With r²SCAN+rVV10, we obtain for PaScTc2 [Fm-3m, cubic] a shear modulus of 20 GPa and a Young's modulus of 57 GPa.
With HSEsol, we obtain for BiIn8Ga16Al7O48 [C2, monoclinic] an energy of formation of -2.15 eV/atom.
With DFT (r2SCAN), we obtain for the (102) facet of CdIn2GeAs4 [I-42m, tetragonal] a surface energy of 0.58 J/m2.
With DFT (r2SCAN), we obtain for the (112) surface of SmNbN2 [Pnma] a surface energy of 1.57 J/m2.
With DFT (r2SCAN), we obtain for L12 HfIr3 a root-mean-square Fermi velocity of 5.65 10⁵ m/s, a plasma frequency along a of 5.94 eV, a plasma frequency along b of 5.94 eV and a plasma frequency along c of 5.94 eV.
Calculations on CdGeSbAs [Cc, monoclinic] with the study of doping limits (r²SCAN+rVV10, against HSE06's band edges) yield a n-type doping limit below the conduction-band bottom of -0.38 eV and a p-type doping limit above the valence-band top of -0.36 eV.
Calculations on CaPd5Ge2 [I4/mmm] with DFT (r2SCAN) yield a bulk modulus of 117 GPa.
Calculations on SrCu2GeSe4 [Ama2, orthorhombic] with the study of doping limits (r²SCAN, against HSE06's band edges) yield a n-type doping limit below the conduction-band bottom of 0.87 eV and a p-type doping limit above the valence-band top of -0.06 eV.
With DFT (r2SCAN), we obtain for a neutral thallium vacancy (VTl) in HoTlIn [Cmmm, orthorhombic] (remark: 4f moments left out) a change of the net moment by a vacancy of 0.00 μB.
Calculations on Ba2IrO4 [I4/mmm, tetragonal] with DFT (r2SCAN) yield an elongation of the equilibrium shape of 1 and a share of the equilibrium shape on its main form of face of 45 %.
With DFT (r2SCAN), we obtain for the (101) facet of Cs3W2N5 [I4_1, tetragonal] (remark: may be polar) a surface energy of 0.76 J/m2.
Calculations on WGeAs [C2/m, monoclinic] with r²SCAN, at 300 K with vibrations yield a volume at 300 K with vibrations by r2SCAN of 16.99 Å³ per atom.
With r²SCAN+rVV10, we obtain for Sc3NiSi3 [C2/m, monoclinic] a bulk modulus of 121 GPa.
Calculations on a nickel-on-zirconium substitution (NiZr) in Zr3O3N2 [Cmcm, orthorhombic] with r²SCAN, against HSE06's band edges yield a defect's donor level, below the conduction-band bottom of 2.76 eV, a defect's acceptor level, above the valence-band top of 1.32 eV and a defect's deepest level, from the nearer band edge of 1.85 eV.
Calculations on WIr2 [Pnma, orthorhombic] with DFT (r2SCAN) yield a root-mean-square Fermi velocity of 4.32 10⁵ m/s, a plasma frequency along a of 3.27 eV, a plasma frequency along b of 2.60 eV and a plasma frequency along c of 2.64 eV.
With DFT (r2SCAN), we obtain for the (170) facet of TbMgGa3 [Cmcm, orthorhombic] a work function of 4.03 eV.
Experiment gives NiPt (disordered, Fm-3m) a saturation moment per atom of 0.25 μB (disordered, vibrating sample magnetometer). Calculations on L10 NiPt [P4/mmm] with DFT (r2SCAN) yield a net moment of 0.65 μB/atom.
Calculations on Ta7S12 [P-31m, trigonal] with r²SCAN+rVV10 yield a density of 7.84 g/cm³, an energy above competing phases of 15 meV/atom, a cohesive energy of 6.26 eV/atom and a states at Fermi level of 0.37 per eV per atom.
With r²SCAN+rVV10, we obtain for RhPdB [P2_1/m, monoclinic] a bulk modulus of 228 GPa.
With hybrid DFT (HSE06), we obtain for Cd15MnO16 [Im-3m] an energy of formation of -1.08 eV/atom.
With DFT (r2SCAN), we obtain for Nb4VGe3 [I4/mcm, tetragonal] a bulk modulus of 184 GPa.
Calculations on the (001) surface of Bi2GaO5 [C2/c] with DFT (r2SCAN) yield a surface energy of 0.54 J/m2.
With HSE06+D3, we obtain for In2AlAsSe3 [Cm, monoclinic] an energy of formation of -0.62 eV/atom.
Calculations on the (211) facet of ThTe [Pm-3m, cubic] with r²SCAN+rVV10 yield a work function of 2.79 eV.